AlHg3La (I4mm), -0.5% equibiaxial strain in (001)
functional: r²SCAN
lowest zone-center optical phonon frequency (negative if imaginary): 35.77 1/cm

delta-SnAu (P6_3/mmc), under uniaxial strain of -1% in the [0001] direction
functional: rev-vdW-DF2
remark: without LO-TO splitting
maximum zone-center phonon frequency (no LO-TO splitting): 161 1/cm

B5N3PAs (Imm2), at 8 GPa
functional: evGW0@r²SCAN
calculated bandgap energy: 1.27 eV

ordered Zr0.75Ti0.25O2 (P-43m), -1.6% equibiaxial strain in (001)
functional: r²SCAN
remark: without LO-TO splitting
maximum zone-center phonon frequency (no LO-TO splitting): 757 1/cm

In2YCsBr3Cl3 (P1)
functional: GGA-PBEsol
K0: 8 GPa

InAg8Au2Sb (C2/m)
functional: GGA-PBEsol
ΔHf: -0.04 eV per atom

Zr4Si2CN (P-3m1)
functional: HSE
average volume per atom: 15.6 Å^3/atom

Co3Ge (Pm-3m)
functional: r²SCAN+SOC
electronic DOS in a window of about ±0.2 eV centered on the Fermi energy: 1.447 states/eV per atom
maximum local spin moment: 1.679 μB
maximum absolute local orbital moment: 0.103 μB